Calculated properties

r²SCAN+rVV10 run on Y5Ag2Sb in I4/mcm finished: formation enthalpy = -0.5 eV atom⁻¹
HSE06+D3 run on chalcopyrite-type LiPN2 finished: formation enthalpy = -1.0 eV atom⁻¹
r²SCAN+rVV10 run on KCa8Mn15Sb16 in Cm finished: formation enthalpy = -0.6 eV atom⁻¹
r2SCAN run on Zr36Ge18N19 in P-6m2, no spin finished: formation enthalpy = -1.2 eV atom⁻¹
HSE06 run on Ca2NF in I41/amd finished: formation enthalpy = -2.1 eV atom⁻¹
r2SCAN run on Mg18Zn8FeO27 in C2/m finished: formation enthalpy = -2.5 eV atom⁻¹
r2SCAN run on GeSb2O6 in Pnma, nonmagnetic calculation finished: formation enthalpy = -1.4 eV atom⁻¹
r2SCAN run on BaPd2In3 in Cmcm finished: formation enthalpy = -0.6 eV atom⁻¹
r²SCAN+rVV10 run on ordered Bi2Te1.5Se1.5 in Cm finished: formation enthalpy = -0.4 eV atom⁻¹
r²SCAN+rVV10 run on NaLi2Bi in P-3m1 finished: formation enthalpy = -0.6 eV atom⁻¹
r2SCAN run on Li2GeO3 in Cmc21 finished: formation enthalpy = -2.1 eV atom⁻¹
r2SCAN run on AgO in P21/c finished: formation enthalpy = -0.2 eV atom⁻¹ [measured: formation enthalpy -5.8 kcal/mol for Ag2O2 (298 K)]
PBEsol run on AlTa2O6 in P4_2/mnm finished: formation enthalpy = -2.9 eV atom⁻¹
r2SCAN run on Ta3W4 in I4/mmm finished: formation enthalpy = -0.1 eV atom⁻¹
r2SCAN run on Mn10Pb3Si3 in Cm finished: formation enthalpy = 0.1 eV atom⁻¹
PBEsol run on Bi2Ru2O7 pyrochlore finished: formation enthalpy = -1.2 eV atom⁻¹
r2SCAN run on VRu2Be in Fm-3m finished: formation enthalpy = -0.4 eV atom⁻¹
r2SCAN run on sulvanite Cu3NbTe4 in P-43m finished: formation enthalpy = -0.4 eV atom⁻¹
r2SCAN run on Pr2Mn4Co13 in R3m finished: formation enthalpy = 0.0 eV atom⁻¹
PBEsol run on FeBe12 in I4/mmm finished: formation enthalpy = 0.0 eV atom⁻¹
HSE06 run on Ba2ErBiO6 in C2/m finished: formation enthalpy = -2.5 eV atom⁻¹
r2SCAN run on η-AuSn4 in Ccce finished: formation enthalpy = 0.0 eV atom⁻¹ [measured: AuSn4 (η, Aea2): formation enthalpy -38.7 kJ/mol (273 K)]
r2SCAN run on LiSO3Cl in C2/m finished: formation enthalpy = -1.6 eV atom⁻¹
r2SCAN run on Li2Ti4O9 in P-3c1 finished: formation enthalpy = -3.2 eV atom⁻¹
r2SCAN run on DyPd7Au4 in P4/mmm finished: formation enthalpy = -0.4 eV atom⁻¹
r2SCAN run on Ti6C2N in P4_2/mnm finished: formation enthalpy = -1.0 eV atom⁻¹
HSE06 run on stannite Cu2CdGeSe4 in I-42m finished: formation enthalpy = -0.5 eV atom⁻¹
r2SCAN run on BiZrO4 in P2/c finished: formation enthalpy = -2.3 eV atom⁻¹
r²SCAN+rVV10 run on InGeSe in R-3m finished: formation enthalpy = -0.4 eV atom⁻¹
r²SCAN+U run on NiSnTeO6 in P-31c finished: formation enthalpy = -1.5 eV atom⁻¹
r²SCAN+rVV10 run on Cs2Ga3(As3O10)(AsO4)2 in C2/c, no spin finished: formation enthalpy = -1.7 eV atom⁻¹
r2SCAN run on Hf3NbB4 in Amm2 finished: formation enthalpy = -0.8 eV atom⁻¹